According to PBEsol, cubic CuZr (#221) (remark: doubtful) has a net moment of 0.08 μB/atom.
According to GW (G0W0 from PBE), zincblende germanium carbide (#216) ((001)-plane biaxial strain: +1%) has a calculated smallest direct gap of 4.184 eV.